Au4 Bi1 In1 Sb2 [I4/mmm], Ag incorporated on the Bi sublattice, 1-in-4 replacement; r2SCAN; lattice constant a 5.725 Å; lattice constant c 11.40 Å; mean distance from the doped site to its 6 nearest neighbours 2.793 Å; change in volume per atom -1.352 %
ordered TiPdIn$_{0.5}$Ga$_{0.5}$ [P$\bar{6}$m2], neutral Ga on the In site, simulation box of 36 atoms; r2SCAN; mean outward shift of the defect site's first shell of neighbours -0.070 Å; largest shift of a host atom 0.084 Å
Sc6Ag5Sn, (001) film, about 7 Å thick ({110} on the underlying cubic axes), with Cu for the outermost Ag; HSEsol; work function 3.55 eV
Mg2 O3 Zn1 [Cmmm]; r2SCAN+rVV10; energy of formation -2.55 eV/atom
F6 Hg1 Pb2 [Immm], (001) surface, thickness t = 12.2 Å; HSE06; mean distance to the nearest neighbour 2.349 Å; distance between the film's outermost nuclei 9.880 Å; shortest distance between two atoms 2.281 Å
InGa3AsSb3 [Pmm2]; r2SCAN; lattice constant a 4.328 Å; lattice constant b 4.338 Å; lattice constant c 12.25 Å
Ta5 W3 [P4/mmm], (110) surface, thickness t = 9.1 Å; optB88-vdW; work function 4.43 eV
Co1 P1 Sb1 [P2$_{1}$/c]; HSE06; volume 15.8 Å³/atom
LuVNO [P4/mmm]; PBEsol; largest spin moment on one atom 2.092 μB
Cu3 Sn1 [Pm$\bar{3}$m], (111) surface, thickness t = 11.0 Å; MS-B86bl; calculated band gap 0.00 eV; vs experiment: bulk Cu3 Sn1 (phase not stated): band gap 0 eV (a metal, no gap)
Ga3 Ni1 Rh2 [P4/mmm], Sn incorporated on the Ga sublattice (14-fold site), 1-in-12 replacement; HSE06 (remark: doubtful: it includes the strain energy of another functional's geometry); substitution energy 1.04 eV
La2Nb2O5S2 [I4/mmm]; r2SCAN+D3(BJ)-ATM; density of states within about 0.4 eV of the Fermi level 0.358 states/eV per atom